Simulation summary

At the TPSS level, AlB2-type TaB2 (P6/mmm) (ε_[0001] = -1%, uniaxial) shows a density of states within about 0.2 eV of the Fermi level of 0.329 states/eV per atom and a mean Fermi velocity of 8.832 10⁵ m/s.
According to DFT-LDA, C18H4F4N4Te4 (P-1) (remark: doubtful: it includes the strain energy of another functional's geometry) has a formation energy of 0.08 eV/atom.